At the revTPSS level, cubic BeTe (space group F-43m) shows a heat of formation of -0.36 eV per atom.
According to LAK, Li2In2GeS6 (space group Cc) has a heat of formation of -0.98 eV per atom.